* triclinic ordered SrHf0.75Zr0.25O3 in P-1, neutral Zr vacancy, Zr-rich conditions: DFT-r2SCAN defect formation enthalpy ΔHf 16.36 eV
* tetragonal ordered AlSb0.5As0.5 in I-42d, neutral As vacancy, As-rich conditions: r²SCAN+rVV10 defect formation enthalpy ΔHf 4.19 eV